Within r2SCAN+D4, NaYbP2S6 [P-1] is found to have a cell parameter a of 6.863 Å, a lattice parameter b of 7.067 Å, a cell length c of 9.101 Å, a lattice angle α of 87.31 °, a unit-cell angle β of 87.73 ° and a γ of 88.43 °. Within r2SCAN, corrected for spin-orbit coupling, PtTe [R-3m] is found to have an E_form of -0.4 eV/atom.